Computed values

[PBEsol on HSE06 geometries] cubic GaAs, platinum at the gallium position (Pt_Ga), charge 0, spin 3/2, about Td symmetry (remark: the ground state is unsure): spin population summed over all As atoms = 1.64 electrons, spin population summed over all Ga atoms = 0.56 electrons, spin population summed over all Pt atoms = 0.81 electrons
[HSE06 hybrid DFT] diamond cubic Si [Fd-3m, #227], sulfur–arsenic complex (S_Si–As_Si), charge 0, spin 1/2, about Cs symmetry (remark: the cell is far too small for this state): spin population summed over all As atoms = 0.01 electrons, spin population summed over all S atoms = 0.03 electrons, spin population summed over all Si atoms = 0.96 electrons
[HSE06 hybrid DFT] wurtzite GaN [P63mc], As on N's site next to Be on Ga's site, charge 0, spin 1/2, about Cs symmetry: spin population summed over all As atoms = 0.46 electrons, spin population summed over all Be atoms = 0.08 electrons, spin population summed over all Ga atoms = 0.07 electrons, spin population summed over all N atoms = 0.39 electrons
[DD-PBE0 on HSE06 geometries] 4H-SiC, boron–arsenic complex (B_C–As_Si), 4H polytype, charge +1, spin 1/2, on the quasi-cubic site of C and the quasi-cubic site of Si, about C1 symmetry (remark: probably depends on the cell's size): spin population summed over all As atoms = 0.00 electrons, spin population summed over all B atoms = 0.26 electrons, spin population summed over all C atoms = 0.58 electrons, spin population summed over all Si atoms = 0.16 electrons